Q: What does LAK on r2SCAN geometries give for rutile GeO2 (P42/mnm) with W on 4.17% of the Ge sites (1.5×10²¹ cm⁻³) (periodic array of neutral dopants, at the undoped r2SCAN lattice, site symmetry mmm, no spin-orbit coupling) (remark: not checked against measurements; another form is close in energy, and other methods may prefer it)?
A: The mean energy of the majority-spin W d level in the conduction band (above the valence band edge) is 3.93 eV, the bottom of the majority-spin W d level in the conduction band (above the valence band edge) is 3.91 eV, the top of the majority-spin W d level in the conduction band (above the valence band edge) is 3.95 eV, the filling of the majority-spin W d level in the conduction band is 0.0 % and the share on W of the majority-spin W d level in the conduction band is 78 %.